First-principles data

transition-state theory on r2SCAN+rVV10 (no better than guessing on published processes) gives the initial uptake of Mo(CO)6 after the inhibitor 1-hexyne (100 Pa; a full layer wherever it stays) on bare W(110) versus amorphous Si3N4 with 4.3 NH2 and 4.3 NH per nm² (precursor at 10 Pa) (remark: this method missed its lab check on sticking probabilities; first steps on ideal surfaces, not a film's selectivity; one patch of a glass that a learned potential made; the slab has a lower form; this approach missed its lab check on selectivity; uptake on W(110) is rough) a log10 of the ratio of the uptake rate on W(110) to that on Si₃N₄ at 150 °C of -43.7, a log10 of the ratio of the uptake rate on W(110) to that on Si₃N₄ at 250 °C of -35.8 and a log10 of the ratio of the uptake rate on W(110) to that on Si₃N₄ at 350 °C of -30.4.